First-principles data

| Compound | Space group | Functional | Result | experiment |
|---|---|---|---|---|
| Li$_{4}$CrPu$_{3}$S$_{8}$ | R-3m, rhombohedral | DFT (r2SCAN) | mean electron mass 1.60 m_e | - |
| LaBiMn2O6 | Pmc21 | r2SCAN+U | Curie temperature 194 K; mean field temperature 322 K; Curie Weiss temperature 322 K; magnon bandwidth 90 meV | La0.5Bi0.5MnO3 (alloy, perovskite): Curie temperature 80 K (glassy ferromagnet, short-range order, magnetization) |
| ScTi$_{2}$Co$_{2}$ | P4/mbm, tetragonal | DFT (r2SCAN) | net moment 0.00 μB/atom | - |
| In$_{4}$BiTe$_{2}$ | C2/m, monoclinic | r2SCAN+rVV10 | permittivity at 633 nm (ε1) 1.7; permittivity at 633 nm (ε2) 15 | - |